Computed values

1. complex of one oxygen vacancy and 2 fluorine atoms near the a-HfO2/a-InGaZnO4 interface, 6.3 angstroms inside the InGaZnO4 (amorphous) from interface 1: HISS (remark: one site in one model; shallow levels aren't counted) stable charge across the gap of amorphous InGaZnO4 0.00 e
2. H interstitial near the amorphous SiO2/amorphous InGaZnO4 interface, depth of 5.3 Å in amorphous InGaZnO4 from interface 1, 1 O neighbor(s) in charge state +1, 1 Ga neighbor(s) in charge state -1: TASK (remark: one site in one model; shallow levels aren't counted) stable charge across the gap of amorphous InGaZnO4 1 e
3. an O vacancy near the interface of amorphous Al2O3 on amorphous InGaZnO4, 5.1 Å into the amorphous Al2O3 from interface 1, at a site bonded to 4 Al: TASK (remark: one site in one model; shallow levels aren't counted; a nearby site is lower; a lower state of another sort isn't counted; a lower structure may be missing) stable charge across the gap of amorphous InGaZnO4 2 e